Calculated properties

pristine Ru(0001), surface Ru atom (bonded to 9 Ru, and to S of the adsorbate; level with the adsorbate-free surface's top heavy atom; one of 2 alike) beside intact adsorbed PhSH, coverage 0.99 per nm²; r2SCAN+rVV10 (remark: at best metastable, as a reacted form is lower); shortest bond length Ru-Ru: 2.60 Å; longest bond length Ru-Ru: 2.76 Å; bond length Ru-S (to the adsorbate): 2.35 Å